r²SCAN gives Sc₂Si₃ (Fdd2, #43) a ΔEf of -0.62 eV per atom.
PET-OMat-S (machine-learned potential) gives Ta2Ni5 (Ibam) a ΔEf of -0.29 eV per atom.
LDA predicts that Br₄Cl₂PdRb₂ (I4/mmm, #139) (remark: doubtful: it includes the strain energy of another functional's geometry) has a ΔEf of -1.30 eV per atom.
SevenNet-l3i5 (machine-learned potential) predicts that AlCo₂Cu₅ (R3̄m, #166) has a ΔEf of 0.03 eV per atom.